{"formula": "(001)-oriented IrRu5Nb4 surface", "sg": "P-1, triclinic", "case": "d_slab = 12.2 Å", "xc": "DFT (r2SCAN)", "work function [eV]": 4.0}
{"formula": "(110)-oriented ordered Zr0.8Ti0.2C surface", "sg": "I4/mmm, tetragonal", "case": "d_slab = 6.9 Å", "xc": "DFT (r2SCAN)", "work function [eV]": 3.8}
{"formula": "(010)-oriented Si2CGe surface", "sg": "C2/m, monoclinic", "case": "d_slab = 8.8 Å", "xc": "MVS", "work function [eV]": 4.7}
{"formula": "Al2AgAu2Sr", "case": "film, in (11-20) orientation,, approximately 9 Å thick, with Cd on the outermost Ag sites", "xc": "DFT (PBEsol)", "remark": "doubtful", "work function [eV]": 3.9}
{"formula": "MnRhNiGa", "sg": "F-43m", "case": "(110) surface, 8.3 Å film", "xc": "DFT (r2SCAN)", "work function [eV]": 4.6}
{"formula": "(110)-oriented PdRhTi4 surface", "sg": "P4/mmm, tetragonal", "case": "d_slab = 8.6 Å", "xc": "r2SCAN+D3(BJ)-ATM", "work function [eV]": 4.2}
{"formula": "cubic Zr2C", "sg": "Fd-3m", "case": "(001) surface, 9.3 Å film", "xc": "DFT (r2SCAN)", "work function [eV]": 3.5}
{"formula": "(100)-oriented Cu4Ni3 surface", "sg": "C2/m, monoclinic", "case": "d_slab = 16.1 Å", "xc": "r2SCAN+rVV10", "work function [eV]": 4.5}
{"formula": "MgSn2", "sg": "C2/m", "case": "(100) surface, 9.5 Å film", "xc": "DFT (r2SCAN)", "work function [eV]": 4.3}
{"formula": "Ni3Ge", "sg": "I4/mmm", "case": "(100) surface, 9.0 Å film", "xc": "rev-vdW-DF2", "work function [eV]": 5.0}
{"formula": "Sn4Cu2Ag", "case": "film, in (10-11) orientation,, ≈7-Å-thick layer with the outermost Sn substituted by In, indices in the ordered crystal's lattice basis", "xc": "optPBE-vdW", "work function [eV]": 4.2}
{"formula": "Zr2PdAl2", "sg": "P4/mbm", "case": "(100) surface, 19.4 Å film", "xc": "DFT (PBEsol)", "work function [eV]": 3.6}
{"formula": "Ru3CuAl2", "sg": "P-3m1", "case": "(11-20) surface, 4.2 Å film", "xc": "WC", "work function [eV]": 4.6}
{"formula": "Ba4SnP", "sg": "P4/mmm", "case": "(101) surface, 4.6 Å film", "xc": "DFT (PBEsol)", "work function [eV]": 1.9}
{"formula": "BaCo2Si2", "sg": "I4/mmm", "case": "(101) surface, 11.1 Å film", "xc": "hybrid DFT (HSE06)", "work function [eV]": 4.0}
{"formula": "(111)-oriented Sn2Ti6O surface", "sg": "Fm-3m, cubic", "case": "d_slab = 14.3 Å", "xc": "DFT (PBEsol)", "work function [eV]": 4.3}